| Compound | Space group | Functional | Incompressibility [GPa] | measured |
|---|---|---|---|---|
| Ti4HgPbC2 | P-6m2, no. 187 | GGA-PBEsol | 140 | - |
| zinc-blende Si0.5Ge0.5 | F-43m, no. 216 | GGA-PBE | 76 | - |
| MnFeNi2 | P4/mmm | GGA-PBE | 154 | - |
| WCr2Si6 | C222, no. 21 | PET-OMat-S (machine-learned potential) | 210 | - |
| ordered Si0.375Ge0.625 | P-43m, no. 215 | PET-OMAD-S (machine-learned potential) | 72 | - |
| WRuO4 | Cmmm, no. 65 | GGA-PBEsol | 281 | - |
| ZrTi5N6 | C2/m, no. 12 | MACE-MPA-0 (machine-learned potential) | 250 | - |
| Sr3CaZn2N4 | Amm2, no. 38 | GGA-PBEsol | 75 | - |
| In2AlGaS6 | R3, no. 146 | PET-OMAD-S (machine-learned potential) | 86 | - |
| AuCuSn2 | P-3m1, no. 164 | PET-OMat-S (machine-learned potential) | 74 | - |
| cubic inverse perovskite Ca3SiO | - | GGA-PBEsol | 68 | - |
| B4AsN3 | P-43m, no. 215 | PET-OMAD-S+D3(BJ) (machine-learned potential) | 272 | - |
| GeSi11 | P-4m2, no. 115 | PET-OMat-S (machine-learned potential) | 85 | - |
| Se3S | Im-3m, no. 229 | PET-OMat-S (machine-learned potential) | 65 | - |
| Mo6AlPt | Pm-3, no. 200 | LDA | 278 | - |
| Hf3Nb2C5 | R-3m, no. 166 | PET-OMAD-S (machine-learned potential) | 250 | - |
| chalcopyrite CdGeAs2 | - | SevenNet-0 (machine-learned potential) | 49 | bulk modulus 70 GPa |
| TaVN2 | P-6 | SevenNet-l3i5 (machine-learned potential) | 295 | - |
| B2AsN | P-4m2, no. 115 | GGA-PBEsol | 206 | - |
| IrPtSi2 | P21/m, no. 11 | MACE-MPA-0 (machine-learned potential) | 208 | - |
| FePdSi2 | P21, no. 4 | MACE-MPA-0 (machine-learned potential) | 191 | - |
| InAg3O2 | R-3m, no. 166 | GGA-PBEsol | 56 | - |
| A15 Mo3Al | Pm-3n, no. 223 | PET-OMat-S (machine-learned potential) | 211 | - |
| LiAg2 | P-3m1, no. 164 | PET-OMAD-S (machine-learned potential) | 68 | - |